Computed values

## AsO$_{4}$P [Cmcm, no. 63]
DFT-HSE06 results
calculated direct band gap: 5.614 eV
directionally averaged hole effective mass (harmonic mean): 0.719 m0